According to r2SCAN+rVV10, a free-standing (011) slab of monoclinic (P21/c) Hf0.5Zr0.5O2 with 8 cation layers (alternating Hf and Zr planes, 3 O adsorbed as peroxide on each surface per 38 Å² cell) (remark: not checked against measurements) has an average bond distance in metal layer 7 counting from the face with the higher vacuum energy of 2.147 Å and an average bond distance in metal layer 8 counting from the face with the higher vacuum energy of 2.148 Å.
At the r2SCAN+rVV10 level, an isolated slab with 8 metal-atom layers built from bulk P42/nmc ZrO2 in the (100) orientation (indices based on a 3.6 × 3.6 × 5.2 Å unit cell, 2×1 in-plane supercell, no adsorbates) (remark: not checked against measurements; it may have no barrier to the lower form; only metastable) shows an average bond distance in metal layer 7 counting from the face with the higher vacuum energy of 2.141 Å and an average bond distance in metal layer 8 counting from the face with the higher vacuum energy of 2.131 Å.